Calculated properties

[r2SCAN] Pb3S2Se in C2/c: lattice constant a = 7.396 Å, lattice constant b = 12.83 Å, lattice constant c = 7.401 Å, density = 7.670 g/cm³, mean distance to the nearest neighbour = 2.984 Å, β of the conventional cell = 109.5 °
[PBEsol] Ga3AlN2P2 in P1 (remark: doubtful: it relaxed to a cell whose proportions differ from the given one's by over 8%): calculated gap between filled and empty levels = 0.000 eV